Computed values

crystal & symmetry & system & functional & remark & result & expt. \\
\hline
SbBSe & R-3m & +4.5% biaxial strain in the (0001) plane & rVV10 & - & density of states within about 0.2 eV of the Fermi level 0.160 states/eV per atom; energy relative to the unstrained cell 34.89 meV/atom; mean in-plane stress, positive in tension 5.698 GPa & - \\
Heusler Co2FeIn & Fm-3m & - & revTPSS & - & density of states within about 0.2 eV of the Fermi level 0.384 states/eV per atom; mean Fermi velocity 5.165 10⁵ m/s; spin polarisation near the Fermi level 6.89 %; largest spin moment on one atom 2.815 μB & - \\
MgAu$_5$Sn & P4/mmm & - & BLYP & - & density of states within about 0.2 eV of the Fermi level 0.414 states/eV per atom & - \\
AlGa$_2$ & I4/mmm & - & PBEsol & - & density of states within about 0.2 eV of the Fermi level 0.378 states/eV per atom; mean Fermi velocity 12.80 10⁵ m/s & - \\
LuAgP$_2$ & P4/nmm & on the lattice of LuCuP2 & r²SCAN & - & density of states within about 0.2 eV of the Fermi level 0.273 states/eV per atom & - \\
AgTeS2 & Pmn21 & +2% biaxial strain in the (010) plane, other dimensions held & PBEsol & doubtful: the average over energy may be far from the value at the Fermi level itself, and can even change the other way & density of states within about 0.2 eV of the Fermi level 0.235 states/eV per atom & - \\
TiNi$_2$Al & Fm$\bar{3}$m & - & LDA & - & density of states within about 0.2 eV of the Fermi level 0.847 states/eV per atom; mean Fermi velocity 3.074 10⁵ m/s & - \\
cubic TaN & - & - & SOGGA11 & - & density of states within about 0.2 eV of the Fermi level 0.409 states/eV per atom; mean Fermi velocity 9.826 10⁵ m/s; shear modulus (Hill average) 142.6 GPa; Young's modulus (Hill average) 376.6 GPa; elastic constant C11 761.1 GPa; elastic constant C12 143.8 GPa & TaN (ε, P-62m): Young's modulus = 575.65 GPa (293 K) \\